Calculated properties

We ran r2SCAN on Zr<sub>3</sub>C in Immm, #71 and found that its theoretical density is 6.137 g cm⁻³, its average nearest-neighbour interatomic distance is 2.287 Å, its a is 3.351 Å, its unit cell dimension b is 4.571 Å, its c-axis lattice parameter is 10.09 Å and its average distance from the Zr site to its 2 nearest neighbors is 2.288 Å.